Compound, Symmetry, Case, Theory, Remark, Result, measured
AsNbO₄, #2, "Nbᵢ (q = 0), simulation box of 36 atoms", r²SCAN+D3(BJ)-ATM, -, net spin moment of the cell 1 μB; largest spin moment on one atom 0.532 μB, -
WMn₂Si(110) surface, #225, slab thickness = 10.1 Å, WC, -, work function 4.6 eV, -
MnNi₂Zn, #139, -, DFT (PBEsol), -, lattice constant a 3.739 Å; lattice constant c 6.550 Å; density 8.624 g/cm³; mean distance to the nearest neighbour 2.485 Å; shortest distance between two atoms 2.485 Å, -
Mo₃Ir, #223, "Pb_Ir, Pb doping level: 6.25%", DFT (PBEsol), -, density of states within about 0.4 eV of the Fermi level 1.066 states/eV per atom, -
HP3-silicon disulfide, -, "Ir_Si, 1 out of 8", HSE06 hybrid DFT, -, calculated widest gap near the Fermi level 1.230 eV; net spin moment of the cell 1 μB; largest spin moment on one atom 0.439 μB, -
MgVO₃(110) surface, #63, slab thickness = 9.3 Å, r2SCAN meta-GGA, -, electron affinity 3.1 eV, -
NbV₃Mo₂Si₄, #38, -, vdW-DF, doubtful: it includes the strain energy of another functional's geometry, energy of formation -0.3 eV per atom, -
Ba₂SiSeS₄, #8, -, AM05, -, calculated band gap 1.1 eV, -
L21 TiFe₂Al(110) surface, -, slab thickness = 6.1 Å, r2SCAN meta-GGA, "doubtful: the cells may be in different spin or electronic states, so their differences needn't come from the stated change", net moment 0.8 μB per atom, -
Ba3Mg2, P4/mmm, "(101) surface, 8.4 Å film", HSE06 hybrid DFT, doubtful: it includes the strain energy of another functional's geometry, surface energy 0.4 J/m², -
Nb₂Ir₂In(101) surface, #127, slab thickness = 9.6 Å, DFT (PBEsol), -, density of states within about 0.2 eV of the Fermi level 0.739 states/eV per atom, -
BaBe₂N₂(101) surface, #140, slab thickness = 7.0 Å, r2SCAN meta-GGA, -, surface energy 1.1 J/m², -
In7Te10, R32, "Ge substituting for In (site 3 of 3), 1 in 14", PBE0-1/3, doubtful, calculated widest gap near the Fermi level 1.503 eV; calculated gap between filled and empty levels 1.503 eV, -
GdV₂O₄, #141, -, optB86b-vdW+U, not the ground state, density of states within about 0.4 eV of the Fermi level 0.501 states/eV per atom; spin polarisation near the Fermi level 20.10 %; largest spin moment on one atom 6.865 μB, -
GaAl2P2Sb, I-4m2, "(100) surface, 10.0 Å film", r2SCAN meta-GGA, -, calculated smallest direct gap 1.193 eV, -
Zr2N, P-3m1, -, r²SCAN+SOC, -, density of states within about 0.4 eV of the Fermi level 0.729 states/eV per atom, -
chromium gallium carbide(112̄0) surface, #166, slab thickness = 4.3 Å, r2SCAN meta-GGA, -, net moment 0.8 μB per atom, -
2H-gold(112̄0) surface, -, slab thickness = 5.7 Å, EAM (force field), -, surface energy 1.5 J/m², Au (Fm-3m): mean surface energy = 1.4 J/m² (solid-vapor)
Au₂Ag₇Ga₂(010) surface, #12, slab thickness = 8.0 Å, HSE06 hybrid DFT, doubtful, density of states within about 0.2 eV of the Fermi level 0.290 states/eV per atom, -
Co₃Pd₂Ni₃, #156, -, EAM (force field), -, shear modulus (Hill average) 55.12 GPa; Young's modulus (Hill average) 148.2 GPa; elastic constant C11 246.6 GPa; elastic constant C12 140.5 GPa; elastic constant C13 100.2 GPa; elastic constant C33 254.3 GPa, -
CoNi₂(110) surface, #15, slab thickness = 10.6 Å, MACE-MPA-0 (machine-learned potential), -, surface energy 2.7 J/m², -
Ba₃ScTi₂O₉, #164, "Bi_Ti, 1 out of 4", rMS-RPBEl, doubtful: it includes the strain energy of another functional's geometry, substitution energy 5.9 eV, -
Mg₂YSnN, #123, "Mgᵢ (q = 0), simulation box of 30 atoms", r2SCAN meta-GGA, -, density of states within about 0.4 eV of the Fermi level 0.211 states/eV per atom, -
Ru₂Co₃, -, "(001) film, t_film ≈ 13 Å, surface ∥ parent {110}_cubic, outermost Ru → Cu", HSE06 hybrid DFT, -, density of states within about 0.2 eV of the Fermi level 0.356 states/eV per atom; spin polarisation near the Fermi level -18.84 %; largest spin moment on one atom 2.118 μB, -
Cs₂NaCrF₆, #225, "V_Cr (q = 0), 40-atom supercell, elemental reference states", HSE06 hybrid DFT, doubtful: it includes the strain energy of another functional's geometry, defect formation energy 13.4 eV, -
LaPtI, #164, "sheet, 2 monolayers", mBEEF, -, ionization potential 5.6 eV, -
In₂AlNAs₂(100) surface, #119, slab thickness = 5.9 Å, DFT (PBEsol), -, surface energy 0.8 J/m², -
In₂Al₄N₃P₃, #156, "V_Al (q = 0) (site 3 of 4), simulation box of 48 atoms", r2SCAN meta-GGA, doubtful, net spin moment of the cell 0.333 μB; largest spin moment on one atom 0.038 μB, -
Co₂Pd₂Ni(112̄0) surface, #160, slab thickness = 6.5 Å, DFT (PBEsol), -, surface energy 2.1 J/m², -
Ca₄YSe₅, #87, -, DFT (PBEsol), -, lowest optical phonon at the zone centre (negative if imaginary) 91.97 cm⁻¹, -
Ti₅CrN₆, #12, -, r2SCAN meta-GGA, not the ground state, density of states within about 0.4 eV of the Fermi level 0.391 states/eV per atom; spin polarisation near the Fermi level 1.80 %; largest spin moment on one atom 2.460 μB, -
K3RbCl8F4, I4/mmm, -, DFT (PBEsol), -, energy of mixing from RbCl2F and KCl2F in the P4/mmm structure 1.194 meV/atom, -